Simulation summary

Within r²SCAN, MnFe15 [Pm-3m] is found to have a real part of the dielectric constant at a wavelength of 633 nm of -5.9 and an imaginary permittivity ε″ at 633 nm of 19.

As1 Cd2 La2 O2 P1 [P4mm] was studied in r²SCAN, where its electric field gradient Vzz at P equals 1.00 ×10²¹ V/m², its η of the EFG at P equals 0.00, its electric field gradient Vzz at O equals 0.105 ×10²¹ V/m², its η of the EFG at O equals 0.88, its unsigned quadrupole coupling constant (QCC) of O equals 0.065 MHz and its maximum oxygen nuclear quadrupole resonance (NQR) frequency equals 0.017 MHz.

Fr2 Np1 S3 [C2/c] was studied in r²SCAN+rVV10, where its me* (DOS) equals 11 m₀, its effective DOS Nc (T = 300 K) equals 9.4e+20 cm^-3, its energy distance to the next-lowest conduction band with the same spin orientation equals 0.00 eV, its separation between the spin-up and spin-down conduction band minima equals 1.05 eV, its mh* equals 2.9 m₀ and its m*_DOS,h equals 5.0 m₀.

Within r²SCAN, C3 N1 O3 Sc8 [R3̄m] is found to have an electronic DOS at the Fermi energy of 0.19 per eV per atom.